{"formula": "Si4N4Cl3Br", "case": "2D slab", "xc": "PBE", "remark": "doubtful", "E_vac − E_VBM [eV]": 6.33}